First-principles data

Calculations on an F atom (bonded to Ta of the surface; one of 4 alike) of reacted SF6 (split into F2S (on Ta) and 4 × F (on Ta)) on clean, distorted cubic TaN(100) surface (θ = 0.65 nm⁻²) with r2SCAN+rVV10 (remark: the thin slab distorts; the surface is metastable, as it has a lower form; other products may be lower) yield an adsorbate–surface F–Ta bond length of 1.90 Å and a height along the surface normal, measured from the adsorbate-free slab's topmost heavy atom of 1.4 Å.